transition-state theory on HSE06-D3(BJ)//r2SCAN+rVV10 predicts that the reaction O-ZrCl3* + H2O + H2O → O-ZrCl2(OH)* + HCl + H2O (co-reactant's ligand exchange; following O-H* + ZrCl4 → O-ZrCl3* + HCl; the grafted Zr is bonded to one O and one OH of the surface) on hydroxylated (101) surface of α-cristobalite SiO2, 4.9 OH nm⁻², all single silanols (lateral cell area of 1.63 nm²) (remark: r2SCAN+rVV10 missed its lab check on barriers; the products lie above the transition state) has a log10 of the rate constant of crossing the barrier in s⁻¹ (from the adsorbed state, 100 °C) of -1.7, a log10 of the rate constant of crossing the barrier in s⁻¹ (from the adsorbed state, 200 °C) of 1.7, a log10 of the rate constant of crossing the barrier in s⁻¹ (from the adsorbed state, 300 °C) of 3.8 and a log10 of the rate constant of crossing the barrier in s⁻¹ (from the adsorbed state, 400 °C) of 5.4. ωB97M-V//PBE0-D3(BJ) predicts that the gas-phase reaction Sc(OiPr)3 → Sc(OH)(OiPr)2 + propene (remark: not checked against measurements) has an activation enthalpy at 298 K (one step) of 273.7 kJ/mol, a Gibbs energy of activation at 298 K and 1 bar (one step) of 275 kJ/mol, a Gibbs energy of activation at 500 K and 1 bar (one step) of 276 kJ/mol and a Gibbs energy of activation at 700 K and 1 bar (one step) of 277 kJ/mol. r2SCAN+rVV10 gives free-standing monolayer h-BN with a four-atom hole (one N and its three neighbours) whose 6 rim atoms are O-substituted, plus one adsorbed Zn atom (remark: this method missed its lab check) a binding energy (at its deepest site, against the free atom, positive if bound) of 0.20 eV, an energy relative to the free atom (at the transition state for passing through) of 1.09 eV, an energy relative to bulk Zn (at its deepest site) of 1.49 eV, an energy relative to bulk Zn (at the transition state for passing through) of 2.78 eV, an energy relative to an adatom on the pristine sheet (at its deepest site) of -0.06 eV and an energy relative to an adatom on the pristine sheet (at the transition state for passing through) of 1.23 eV. r2SCAN+rVV10//rev-vdW-DF2 gives the bond-breaking step HCHO* → HCO* + H* on fluorine-precovered iridium (111), 13.6 F nm⁻² (lateral cell area: 1.03 nm²) (remark: the same calculation in rev-vdW-DF2 missed its lab check on clean surfaces' barriers) an activation barrier from the adsorbed reactant of 0.57 eV and a reverse activation barrier from the separately adsorbed products of 0.95 eV. DD-PBE0 gives missing oxygen atom in amorphous In-Zn oxide with an In-to-Zn atomic ratio of 1:2 (156-atom model no. 5) (remark: a learned potential made the glass; not checked against measurements) a transition level below conduction band (+2/0, between each charge's most stable site) of 0.11 eV. transition-state theory on rev-vdW-DF2//r2SCAN+rVV10 gives the reaction MoF6 → MoF6* (between the inhibitors) at a full inhibitor layer of aniline (bound by aniline → C6H6N* + ½ H2; 4.5 per nm²), less one molecule per cell, on TiN(100) (clean surface) (surface cell area 1.78 nm², p = 10 Pa) (remark: not checked against measurements; from a constrained structure, not a true saddle; the adsorbed precursor is ionized, so this holds only at about one per cell; the top may be a constrained point on the way into the layer; with estimated vibrations) a log10 of the rate constant of the reaction from the adsorbed state in s⁻¹ (400 °C) of 11.3. hybrid DFT (HSE06) predicts that N at an interstitial site in germanium-I (chemical potentials referenced to the elemental phases) (remark: an unsure finite-size correction; a lower state may be missing; not checked against measurements) has a formation energy with Fermi level in mid gap of 2.98 eV, a most stable charge with Fermi level in mid gap of -1 e and a formation energy with Fermi level at valence band top (charge -1) of 3.36 eV. ωB97M-V//ωB97X-D3(BJ) gives the gas-phase dissociative electron attachment e⁻ + Si(OtBu)2 → Si(OtBu) + OtBu⁻ (remark: not checked against measurements) a thermochemical threshold energy at 0 K of 3.08 eV. ωB97X-D3(BJ) predicts that the reactant complex of the gas-phase ligand exchange MoCl4 + Si2H6 → MoHCl3 + SiH3SiH2Cl (triplet) has an entropy at 298 K and 1 bar relative to the separated reactants of -142.1 J/(mol K), a Mo-Si distance (additional bond between the two reactants) of 3.19 Å, a Mo-Si Mayer bond order (additional bond between the two reactants) of 0.18, a total Hirshfeld charge on the first reactant's atoms of -0.04 e and a net spin population on the first reactant's atoms of 1.97. r2SCAN with semicore states gives an O atom (bonded to 2 In and 1 Zn at 1.94 to 2.18 Å) in amorphous 2:1:1 indium-gallium-zinc oxide (defect-free, melt-quenched sample 5) (remark: such values missed their lab check; a learned potential made the glass; the sign means little, as η is near 1) a quadrupole coupling C_Q of ¹⁷O of 5.15 MHz. DLPNO-CCSD(T)/CBS//B3LYP-D4 plus ωB97M-V/SMD solvation predicts that the scission of the Si-N bond of SiF3-NHSiH3 (a Si3N4 model cluster) by HF2⁻ in aqueous solution (with 3 extra explicit water molecules and 1 M etchant, via an associative route) (remark: this method missed its lab check; ωB97M-V's Si-N barriers are far below those from measured etch rates) has a Gibbs energy barrier at 25 °C (largest rise from the reactants or any minimum reached first, even off the path) of 26.6 kJ/mol and a log10 of the Eyring rate per bond in s⁻¹ (25 °C, 1 mol/L of etchant) of 8.1. DFT (r2SCAN) gives Cl segregant at the Σ11 (113)[1-10] STGB in fcc Rh (Γ = 1/0.84 atoms/nm²) (remark: only its sign was checked against measurements) a Rice-Wang change in the work of separation per solute atom (negative if embrittling) (solute left where the cleavage finds it) of -4.10 eV and a change in the work of separation per area (solute left where the cleavage finds it) of -0.78 J/m². scalar-relativistic LDA gives a pair of neutral O and Pb atoms in vacuum (lowest-lying state found, central collision (b = 0), energy in the centre-of-mass frame) (remark: not checked against measurements) a distance of closest approach (at 300 eV) of 0.721 Å, a distance of closest approach (at 1000 eV) of 0.506 Å and a distance of closest approach (at 3000 eV) of 0.3403 Å. LAK on r2SCAN geometries gives a Ga atom (bonded to 4 O; 3.59 Å from the defect) at interstitial H (charge -1; as H on metal; nearest metals Zn at 1.7 Å, In at 1.9 Å, Zn at 2.9 Å, In at 2.9 Å and In at 3.4 Å) in low-density amorphous structure of InGaZnO4 at 5.53 grams per cubic centimetre (remark: such values missed their lab check; a learned potential made the glass; usually not the lowest form at this charge; the sign means little, as η is near 1) a quadrupole coupling C_Q of ⁷¹Ga of 13.4 MHz. r2SCAN+rVV10//rev-vdW-DF2 predicts that MoF2 on Mo(111) (remark: the same calculation in rev-vdW-DF2 missed its lab check) has a formation energy (against Mo(s), HF(g) and H2(g)) of -3.53 eV. optB88-vdW//r2SCAN+rVV10 predicts that an inhibitor layer of phenol (bound by phenol → C6H5O* + ½ H2) on Cu(111) (clean surface) (slab cell with a surface area of 1.48 nm²) (remark: r2SCAN+rVV10 missed its lab check on layers' densities and losses; the full layer is bonded otherwise than a lone molecule) has a reaction energy per added molecule (from 4 to 4.7 per nm²) of -1.07 eV and a reaction energy per added molecule (from 4.7 to 5.4 per nm²) of 0.14 eV.